Simulation summary

gaseous Cr(CO)5(py), py: pyridine
functional: PBE0-D3(BJ)
shortest Cr-C distance, centre to ligand: 1.837 Å
largest Cr-C separation between central Cr and a ligand C: 1.884 Å
Cr-N internuclear separation (center-ligand): 2.153 Å
intrinsic atomic orbital charge on the central Cr: 0.36 e
Q_Bader of the central Cr: 1.20 e